Calculated properties

Crystal	Space group	Case	Theory	Remark	Result
amorphous indium gallium zinc oxide with an atomic ratio of In:Ga:Zn = 2:3:1	-	O atom (of a hydroxyl; neighbours Ga at 1.97 Å (which has 5 O), Ga at 1.97 Å (5 O); H at 0.974 Å; 0.97 Å from the defect) at interstitial H (charge +1; as a hydroxyl; nearest metals Ga at 2.4 Å, Ga at 2.5 Å, Ga at 2.9 Å, Ga at 2.9 Å and In at 3.4 Å)	r2SCAN with a full core hole	such values missed their lab check; a learned potential made the glass	O K-edge onset energy relative to that of the same atom in the defect-free cell 1.79 eV; E_centroid(with defect) − E_centroid(without defect) for the same atom's O K-edge absorption 0.80 eV
alpha-quartz SiO2	-	Al_Si-Cu_i associate, charge 0, atom: O with 1 Si at 1.61 Å, 1 Al at 1.77 Å and 1 Cu at 2.11 Å, 1.8 Å from the defect	r2SCAN ΔSCF	such values missed their lab check	O 1s core-level shift relative to the perfect crystal -0.79 eV; initial-state component of the oxygen 1s XPS chemical shift, referenced to the defect-free host -0.36 eV; final-state contribution to the O 1s core-level shift relative to the perfect crystal -0.43 eV
tetragonal SrTiO3(001) with a SrO top layer, initially bare, after 7.4 HF per nm² are adsorbed	-	reaction HF(g) → HF(surface, split or whole), 1.21 nm² cell	r2SCAN+rVV10	not checked against measurements; a rebuilt layer, which a real surface needn't reach	mean reaction energy between zero coverage and this coverage -1.90 eV; average reaction energy from 5.0 per nm² to this coverage -1.65 eV
ferroelectric orthorhombic HfO2	-	Sc_Hf-Sr_Hf associate, in its lowest form at each charge	DFT-r2SCAN	not checked against measurements	relaxation volume in charge state -1 with the Fermi level at the valence band maximum 14.0 Å^3; relaxation volume at charge -1, Fermi level at the bottom of the conduction band 12.2 Å^3; change in formation energy per unit tensile biaxial strain in the (001) plane for charge state -1 with the Fermi level at the valence band maximum -188 meV/%; dE^f/dε under [100] uniaxial tension, charge state -1, E_F = E_V -70 meV/%
Si(111)-2×2 with adatoms plus rest atoms, clean	-	O atom (bonded to H and C, and to Si of the surface) of intact adsorbed EtOH, coverage 0.65 per nm²	PBEsol ΔSCF on r2SCAN+rVV10 geometries	the real surface's full reconstruction is left out	O 1s core-level binding energy (CLBE, from the surface's pre-adsorption vacuum level, aligned to one measured peak) 539.48 eV
CH3NC(CH2)NCH2* on Al/Cu-terminated θ-CuAl2(101)	-	-	r2SCAN+rVV10//rev-vdW-DF2	the same calculation in rev-vdW-DF2 missed its lab check	E_form (ref. CH4(g), NH3(g), H2(g)) 4.48 eV
O vacancy in amorphous In-Ga-Sn-Zn oxide (In:Ga:Sn:Zn = 2:1:1:2)	-	mean over sites, Fermi level at the conduction band minimum, against ½O2	HSE06 (relaxed in HSE06)	a learned potential made the glass; not checked against measurements; some of its traps are shallow in r2SCAN, and may ionise in a larger cell	energy of formation for charge state 0 3.47 eV
gaseous RhF3	-	-	PW6B95-D3(BJ)//ωB97X-D3(BJ)	-	singlet–triplet gap (E_S − E_T) 39.1 kJ mol⁻¹
aqueous HO2⁻ etch step that breaks the Zr-O bond of the ZrO2 model cluster Zr(OH)3-OZr(OH)3 but not the etchant's O-O bond	-	3 further explicit waters, etchant at 1 mol/L, a path on which the metal first binds the new group	LC-ωPBE-D3(BJ)/SMD//B3LYP-D4	this method missed its lab check; in ωB97M-V/SMD it lies below a neighboring minimum, so is no barrier from that side; includes the metal's uptake of water; the metal may hold too few waters; forms with a further bridge, which can be much lower, were left out	free energy of the hydrogen-transfer transition state TS2 with respect to the isolated reactants at 25 °C -121.2 kJ mol⁻¹
elementary step CH3N(CH)CH2CH2N(CH3)CH3* + * → CH3N(CH3)CH2CH2NCH3* + CH* on Al-terminated Ni2Al3(10-11)	-	-	rev-vdW-DF2	not checked against measurements	energy of reaction with all species adsorbed separately -1.69 eV
hydrogenated amorphous silicon carbide (a-SiC:H, 42 at.% H, Si40C44H60 cell)	-	reaction Si-H + HBr → Si-Br + H2 of one molecule with one Si-H bond, at one 1.49 Å bond picked for a low transition state, with the attacked Si bonded to 1 H and 3 C, and the leaving H to 1 Si, in the product	r2SCAN+rVV10	the glass is a bond-switching model	interatomic distance from the attacked Si center to the Br of the reacting molecule 2.26 Å
interstitially incorporated Ni in amorphous In2O3	-	charge +3, mean over cells	DD-PBE0 on r2SCAN geometries	not checked against measurements; a learned potential made the glass; a lower path may be missing	diffusion barrier for 10 Å of travel starting at the global-minimum site 2.86 eV
tetragonal ZrAl3	#139	D023 structure, in shear on (001) along [010], other stresses relaxed	DFT-PBEsol	-	true (Cauchy) shear stress when sheared by 1.4% 1.24 GPa; true (Cauchy) shear stress when sheared by 3.5% 3.09 GPa; true (Cauchy) shear stress when sheared by 7% 6.04 GPa; true (Cauchy) shear stress when sheared by 10.5% 8.60 GPa; true (Cauchy) shear stress when sheared by 14% 10.6 GPa; true (Cauchy) shear stress when sheared by 17.5% 12.1 GPa
HfZrO4	#7	N_O-Ti_Hf associate, polar orthorhombic phase, Hf and Zr in alternate (001) planes, charge +3, on the O site with 2 Hf at 2.04 to 2.13 Å and 1 Zr at 2.17 Å, atom: O with 1 N at 1.45 Å, 1 Ti at 1.99 Å, 1 Zr at 2.42 Å and 1 Hf at 2.77 Å, 1.5 Å from the defect	PBEsol ΔSCF on r2SCAN geometries	such values missed their lab check	O 1s core-level shift relative to the same site in the perfect crystal 2.75 eV; O 1s binding energy minus its site-averaged value in the defect-free lattice 2.52 eV
interstitial N at the Σ5 (210)[001] symmetric tilt grain boundary in fcc Cu	-	one N atom per 0.14 nm² of boundary, pulled along its normal at 0 K with the lateral lattice held, 30-site bicrystal 3.6 Å across at its narrowest with boundaries 12 Å apart	RPBE	not checked against measurements	last normal stress before it first gives way 6.6 GPa
adsorbate-free Al(111)	-	Cl atom (bonded to Ta, and to Al of the surface; Cl-Ta 2.46 Å, Cl-surface Al 2.59 Å) of intact adsorbed TaCl5, coverage 0.91 per nm²	RPBE ΔSCF on r2SCAN+rVV10 geometries	not checked against measurements	ΔE_B(Cl 2p3/2) + Φ(adsorbate-free surface), relative to the average over 5 Cl bonded to Ta in gaseous TaCl5 -3.47 eV
beta-Si3N4	P63/m	Ti on Si's site next to interstitial H, net spin 0 μB at charge +1 and 1 μB at charge 0, in a metastable form at charge 0	DFT-HSE06	such values missed their lab check	lattice relaxation energy in charge state +1, starting from the relaxed structure of charge state 0 0.80 eV; Huang–Rhys factor for lattice relaxation after the charge-state change 0 → +1, evaluated in charge state +1 11; effective vibrational quantum ħΩ at charge +1 along the generalized coordinate Q between charge states +1 and 0 66 meV; lattice relaxation energy in charge state 0, starting from the relaxed structure of charge state +1 0.80 eV; Huang–Rhys factor for lattice relaxation after the charge-state change +1 → 0, evaluated in charge state 0 11; effective vibrational quantum ħΩ at charge 0 along the generalized coordinate Q between charge states +1 and 0 63 meV
extra In atom at an interstitial site near the amorphous HfO2/amorphous InGaZn4O7 interface	-	0.4 Å into the amorphous HfO2 from interface 1, bonded to 4 O at charge +3, bonded to 3 O at charge +1, Fermi level at the VBM of amorphous InGaZn4O7, against tetragonal In	DFT-HSE06	one site in one model; includes a wider rearrangement of the stack; not converged with the cell's size; its depth differs with its charge; a hybrid's energy for a metal is a doubtful reference; not checked against measurements	formation energy for a defect charge of +3 -6.82 eV
diffusion of the pair of substitutional P and a vacancy on Rh sites along the Σ5 (310)[001] symmetric tilt grain boundary in CsCl-type RhAl	-	-	DFT-PBEsol	not checked against measurements	defect formation energy at the boundary minus that of the same defect in bulk RhAl -2.60 eV
an O vacancy near the interface of SiO2 on Si(001) (model 3)	-	5.6 Å into the amorphous SiO2 from interface 1, at a site bonded to 2 Si	DFT-r2SCAN	one site in one model; includes a wider rearrangement of the stack; not converged with the cell's size; the same calculation in HSE06 missed its lab check	defect effective U parameter centered on charge state +1 -2.84 eV
amorphous Ga-Zn-O with Ga:Zn = 5:1	-	O atom (bonded to 3 Ga at 1.81 to 1.96 Å), defect-free, quenched sample 6	HSE06 on r2SCAN geometries	such values missed their lab check; a learned potential made the glass	¹⁷O QCC (C_Q) 4.58 MHz
amorphous indium gallium zinc oxide with an atomic ratio of In:Ga:Zn = 2:1:1	-	O atom (neighbours Ga at 1.82 Å (which has 4 O), In at 2.13 Å (5 O), Zn at 2.21 Å (5 O), In at 2.45 Å (6 O)), defect-free, quenched sample 5, 1 eV broadening, energy scale calibrated to ZnO's measured peak	r2SCAN with a full core hole	not checked against measurements; a learned potential made the glass	O K-edge XAS peak cross-section (1st of 4 peaks) 0.91 Mb; σ_peak (O K-edge, 2nd of 4 peaks) 0.86 Mb; photoabsorption cross-section σ at the 3rd of 4 O K-edge peaks 0.81 Mb; peak absorption cross section σ_peak at the oxygen K edge (4th peak out of 4) 0.34 Mb
gas-phase protolysis Sc(Me-amd)Cp2 + HCl → Sc(Me-amd)CpCl + CpH	-	Me-amd: N,N'-dimethylacetamidinate	transition-state theory with Eckart tunneling on r2SCAN-D4//ωB97X-D3(BJ)	the same calculation in ωB97M-V missed its lab check on rates; a lower saddle may exist	base-10 logarithm of the limiting high-pressure rate constant k_∞ in cm³ molecule⁻¹ s⁻¹ at 100 °C -16.1; base-10 logarithm of the limiting high-pressure rate constant k_∞ in cm³ molecule⁻¹ s⁻¹ at 200 °C -15.6; base-10 logarithm of the limiting high-pressure rate constant k_∞ in cm³ molecule⁻¹ s⁻¹ at 300 °C -15.3; base-10 logarithm of the limiting high-pressure rate constant k_∞ in cm³ molecule⁻¹ s⁻¹ at 400 °C -15.0
glassy Zr2Al2O7	-	reaction Zr-O + NH3 → Zr-NH2 + H-O of one molecule with one Zr-O bond, at one 2.03 Å bond picked for a low transition state and for a low product, with the attacked Zr bonded to 7 O, and the leaving O to 1 Al and 2 Zr at angles of 104° and 129° to the bond	r2SCAN+rVV10	barely checked against measurements; a learned potential made the glass; other bonds change too; probably about 0.2 eV too low, to judge by coupled cluster on molecules; the search is unsure in glasses with a metal; the attacked bond doesn't fully break	transition state energy E_TS (referenced to the free gas and pristine glass) 1.08 eV
tetragonal Ti2CN	#141	migration of the Be interstitial, an ordered alloy	optB86b-vdW on r2SCAN geometries	not checked against measurements	energy barrier for migration parallel to [100] 1.77 eV; activation energy for migration in three dimensions 1.90 eV; solution energy at the highest saddle point, relative to bulk Be 4.99 eV
interstitially incorporated Sn in amorphous TiO2	-	charge +4, Fermi level at mid-gap, mean over cells' lowest sites	DFT-r2SCAN	not checked against measurements; a learned potential made the glass	solution energy with respect to elemental bulk Sn -3.42 eV; insertion energy relative to an isolated Sn atom -6.55 eV
amorphous Ga-Zn-O with Ga:Zn = 1:2	-	O atom (bonded to 1 Ga and 2 Zn; to 1 Ga and 3 Zn without the defect; 1.72 Å from the defect) at interstitial H (charge -1; as a hydroxyl; nearest metals Ga at 2.5 Å, Zn at 2.6 Å, Zn at 2.7 Å, Zn at 2.8 Å and Ga at 2.8 Å)	LAK on r2SCAN geometries	such values missed their lab check; a learned potential made the glass; metals trap two of the electrons, and in HSE06 such forms are almost never as stable as charge +1; the sign means little, as η is near 1	¹⁷O QCC (C_Q) -3.63 MHz
gaseous Ni(OH)(dmamp)	-	name: (1-dimethylamino-2-methyl-2-propoxo)(hydroxo)nickel	ωB97M-V without VV10//ωB97X-D3(BJ)	-	μ 2.73 D
polar o-phase (Pca21) ZrO2 (001) film with 6 layers of metal ions and vacuum on both sides	-	polar axis c, with 2 × (F⁻ added on the positive face and O replaced by F on the negative face) per 27 Å² cell, faces named by its polarization as cut	one-shot HSE06 on r2SCAN+rVV10 orbitals and geometries	not checked against measurements; the film left that phase as it relaxed, and what it became depends on the search; rough, as the bare film leaves this phase	reaction energy per pair of surface charges added to the bare film, consuming HF and releasing H2O (negative = favorable) -2.633 eV
Mo	Im-3m	ordered alloy with Os on 1 of 16 Mo sites, neutral Mo15Os cell of symmetry Pm-3m, in tension along [100], other stresses relaxed	DFT-PBEsol	-	true stress at 1% elongation 3.70 GPa; true stress at 2.5% elongation 8.96 GPa; true stress at 5% elongation 16.6 GPa; true stress at 7.5% elongation 22.1 GPa; true stress at 10% elongation 25.6 GPa; true stress at 11.2% elongation 26.3 GPa
reaction Co(Me-amd)2* + H* → Co(Me-amd)* + HMe-amd* on Co/Si-terminated CoSi(100) precovered with 10.2 H per nm²	-	1.56 nm² cell, HMe-amd: N,N'-dimethylacetamidine, Me-amd: N,N'-dimethylacetamidinate	RPBE//rev-vdW-DF2	a lower minimum lies just before the saddle; DFT didn't follow the whole path	activation energy relative to the separately adsorbed reactants 1.33 eV
tetragonal WSi2	#139	V_Si	DFT-r2SCAN	not checked against measurements	migration volume ΔV_m along [001] 4.7 Å^3; effective attempt frequency from the Vineyard formula, c direction 5.7 THz; magnitude of the imaginary frequency at the saddle point along c 5.6 THz